Simulation summary

r²SCAN+SOC predicts that Sc<sub>2</sub>BiO<sub>2</sub> (No. 139) has a N(E) within ~0.4 eV of E<sub>F</sub> of 0.125 states/eV per atom.
r²SCAN+rVV10 gives In<sub>3</sub>Ga<sub>6</sub>As<sub>8</sub>Te (No. 8) (close pair) (remark: doubtful) a pair interaction energy (negative = attractive) of 0.258 eV.
r²SCAN+rVV10 predicts that a (001)-oriented surface of Fe<sub>2</sub>CoPt<sub>3</sub> (No. 10) (13.0 Å film) has a WF of 5.1 eV.
In experiments on HfS2 (P-3m1), the band gap is 1.9 eV. HSE06+D3 gives HfS<sub>2</sub> (hafnium disulfide) (No. 166) a calculated electronic band gap of 1.9 eV.
HSE12s gives HfTi<sub>5</sub>Te<sub>18</sub> (No. 1) (remark: doubtful: it includes the strain energy of another functional's geometry) an energy relative to the composition-weighted average of HfTe<sub>3</sub> and TiTe<sub>3</sub> in their P21/m forms of 3.432 meV atom⁻¹.
DFT (PBEsol) predicts that a neutral vacant nitrogen site in La<sub>2</sub>CoNiN (No. 123) (30-atom cell, from the pure elements) has a defect formation enthalpy ΔH<sub>f</sub> of 3.8 eV.
DFT-LDA predicts that Cs2BiF6 (Fm-3m) (remark: doubtful: the average over energy may be far from the value at the Fermi level itself, and can even change the other way) has a N(E) within ~0.2 eV of E<sub>F</sub> of 0.543 states/eV per atom.
DFT (PBEsol) gives Sr<sub>3</sub>InAlSi<sub>2</sub> (No. 44) (remark: without LO-TO splitting) a highest Γ-point phonon frequency of 363 1/cm.
DFT (PBEsol) predicts that RbTl<sub>2</sub>Tb<sub>3</sub>S<sub>6</sub> (No. 12) has an average distance from Rb to its 6 nearest neighbors of 3.226 Å and an average distance from Tl to its 6 nearest neighbors of 3.205 Å.
r²SCAN+D3(BJ) gives a neutral lithium self-interstitial in KLiZnTe<sub>2</sub> (No. 119) (25-atom cell, from the pure elements) a defect formation enthalpy ΔH<sub>f</sub> of 1.1 eV.
DFT (PBEsol) gives a cadmium-on-gallium substitution in MoMnGaC (No. 164) (1 in 8) a substitution energy E<sub>sub</sub> of 1.0 eV.
r2SCAN meta-GGA gives neutral interstitial carbon in MnFe<sub>6</sub>CoB<sub>4</sub> (No. 35) (36-atom cell) a N(E) within ~0.4 eV of E<sub>F</sub> of 0.468 states/eV per atom, a degree of spin polarisation around E<sub>F</sub> of -34.64 %, a net spin magnetisation per cell of 52.25 μB and a maximum atom-resolved spin moment of 2.803 μB.
r2SCAN meta-GGA gives a (11-20)-oriented surface of CaYPd<sub>4</sub>Al<sub>2</sub> (No. 187) (8.6 Å film) an average nearest-neighbour interatomic distance of 2.628 Å, a film thickness (nucleus to nucleus) of 6.616 Å and a separation of the closest pair of atoms of 2.508 Å.
HSE06 hybrid DFT gives a (010)-oriented surface of HfTiSi (No. 62) (7.3 Å film) a N(E) within ~0.2 eV of E<sub>F</sub> of 0.712 states/eV per atom.
r2SCAN meta-GGA gives an indium-on-cadmium substitution (site 1 of 4) in Cd<sub>6</sub>S<sub>5</sub>Se (No. 146) (1 in 12) (remark: doubtful) a substitution energy E<sub>sub</sub> of 1.1 eV.
DFT (PBEsol) predicts that AuO (No. 14) has a calculated electronic band gap of 0.2 eV.